{"formula": "ThCr2Si2-type SrRh2As2", "case": "arsenic-site antimony (SbAs), 1/10 substitution", "xc": "DFT (PBEsol)", "substitution energy [eV]": 0.51}
{"formula": "hexagonal Zr5RuSb3", "sg": "P63/mcm, #193", "case": "antimony-site silicon (SiSb), 1/12 substitution", "xc": "rev-vdW-DF2", "remark": "doubtful: it includes the strain energy of another functional's geometry", "substitution energy [eV]": -0.33}
{"formula": "KCNSe", "sg": "P2_1/c", "case": "substitutional Rb on the K site, sublattice concentration 1/8", "xc": "PET-OMAD-S (machine-learned potential)", "substitution energy [eV]": -0.01}
{"formula": "cubic Ti3AuH3", "sg": "Pm-3n, #223", "case": "titanium-site tungsten (WTi), 1/12 substitution", "xc": "DFT (PBEsol)", "substitution energy [eV]": 1.62}
{"formula": "YSc4In3N8", "sg": "P2/m", "case": "Lu substituting for Sc (site 2 of 2), 1 in 12", "xc": "SevenNet-l3i5 (machine-learned potential)", "substitution energy [eV]": -0.07}
{"formula": "rhombohedral Al4Zr2C5", "sg": "R-3m, #166", "case": "zirconium-site bismuth (BiZr), 1/6 substitution", "xc": "DFT (r2SCAN)", "substitution energy [eV]": 7.32}
{"formula": "hexagonal SbSeCl", "sg": "P63mc, #186", "case": "selenium-site arsenic (AsSe), 1/18 substitution", "xc": "rVV10", "substitution energy [eV]": 1.27}
{"formula": "famatinite Cu3SbS4", "sg": "I-42m, #121", "case": "copper-site tin (SnCu) (site 2 of 2), 1/12 substitution", "xc": "hybrid DFT (HSE06)", "remark": "doubtful: it includes the strain energy of another functional's geometry", "substitution energy [eV]": 2.24}
{"formula": "InAl3P2Sb2", "sg": "Cmm2", "case": "Ge substituting for Sb, 1 in 8", "xc": "DFT-LDA", "remark": "doubtful: it includes the strain energy of another functional's geometry", "substitution energy [eV]": 0.73}
{"formula": "monoclinic In4Al3P3As4", "sg": "Cm, #8", "case": "aluminum-site germanium (GeAl) (site 2 of 3), 1/9 substitution", "xc": "DFT (r2SCAN)", "substitution energy [eV]": 2.00}
{"formula": "plumboselite (Pb3SeO5)", "sg": "Cmc21, #36", "case": "selenium-site antimony (SbSe), 1/4 substitution", "xc": "MACE-MPA-0 (machine-learned potential)", "remark": "doubtful: it includes the strain energy of another functional's geometry", "substitution energy [eV]": -0.31}
{"formula": "Cd4HgS3Te2", "sg": "Cm", "case": "Bi substituting for Te (next to 2 Cd and 2 Hg), 1 in 6", "xc": "PET-MAD-S 1.6 (machine-learned potential)", "substitution energy [eV]": 1.50}